DFT results

Hf₅Ru₄Pd (P4/mmm, #123) by DFT (r2SCAN) -> L* (CIELAB colour) 74, a* 1, CIELAB b* (+ yellow, − blue) 4, C* value in CIELAB color space 4
La₄AsSeS₂ (P2/m, #10) by r2SCAN+rVV10 -> L* (CIELAB colour) 45, a* -6, CIELAB b* (+ yellow, − blue) -18, C* value in CIELAB color space 19